Simulation summary

crystal & space group & system & method & remark & result \\
\hline
α-cristobalite SiO2(101) with 4.9 single silanols per nm² & - & N atom (in C12H31MoN4; bonded to 2 C and Mo; N-C 1.45 Å, N-Mo 1.97 Å) of the adsorbed product of the step O-H* + Mo(NtBu)2(NMe2)2 → O-Mo(NtBu)(NHtBu)(NMe2)2*, coverage 0.61 per nm² & r2SCAN on r2SCAN+rVV10 geometries & the product may have lower forms & Bader atomic charge q(N) in the electronic ground state -1.21 e; Bader charge on N in the core-hole state, including the charge of the hole -1.17 e; screening electrons gained by the adsorbate with the core hole (Bader count, which overstates charge transfer) 0.10 \\
β-N$_4$Si$_3$ & P6$_3$/m, #176 & niobium dopant on a silicon site, charge +1 & r²SCAN & - & Q_N (Bader, single atom at r = 3.4 Å from the defect centre) -2.31 e \\
wurtzite AlN & P6$_3$mc, #186 & aluminum interstitial, charge +3, atom: N with 5 Al at 1.87 to 2.15 Å, 2.1 Å from the defect & r²SCAN & - & ground-state q$_{Bader}$(N) -2.43 e; Δq$_{Bader}$(N) relative to the pristine bulk -0.03 e \\